| Formula | Space group | Theory | Result |
|---|---|---|---|
| AuCuIn₆La₂ | Amm2, no. 38 | DFT-PBEsol | density of states within about 0.4 eV of the Fermi energy 0.351 states/eV per atom; shear modulus (VRH average) 27.78 GPa; polycrystalline Young's modulus (Hill) 73.96 GPa; max. Γ phonon freq. (computed cell) 230.0 cm⁻¹; ΔH_mix relative to LaCuIn₃ (I4mm) and LaAuIn₃ (I4mm) 2.163 meV atom⁻¹; νH 0.331 |
| rutile-type IrO₂ | - | DFT (LDA) | density of states within about 0.4 eV of the Fermi energy 0.467 states/eV per atom |